Calculated properties

According to PET-OMAD-S (machine-learned potential), NbW₂Ge₃Si₃ (I4mm) (-2% equibiaxial strain in (100)) has an E_strained − E_unstrained of 14.43 meV per atom and a ⟨σ_∥⟩ (tension positive) of -8.322 GPa. At the MACE-MPA-0 (machine-learned potential) level, Y₃TiO₆ (P6̄2m) (+1.5% equibiaxial strain in (0001)) shows an E_strained − E_unstrained of 2.950 meV per atom and a ⟨σ_∥⟩ (tension positive) of 1.748 GPa. According to PBE+D3(BJ), PbSiP₂ (R3m) (-1.6% equibiaxial strain in (0001)) has an E_strained − E_unstrained of 4.242 meV per atom and a ⟨σ_∥⟩ (tension positive) of -1.679 GPa. According to PET-OMat-S (machine-learned potential), tetragonal La2CoO4 (I4/mmm) (+1% uniaxial strain along [100]) has an E_strained − E_unstrained of 0.618 meV per atom and a longitudinal stress in uniaxial tension (+) or compression (−) of 1.393 GPa.